DFT results

Q: What does B3LYP-D4/C-PCM with 12 explicit outer waters give for aqueous [Ba(HO2)(OH)(H2O)5] (capped octahedral, singlet, ligand bound by 1 O, protonated at O; ligand, in any protonation state: peroxide)?
A: The average Ba–O(ligand) bond length is 2.711 Å, the mean barium–oxygen distance for coordinated OH⁻ is 2.742 Å, the average barium–water bond length is 2.865 Å, the number of H-bonds donated to outer-shell waters is 7 and the nHB accepted from outer-shell waters is 7.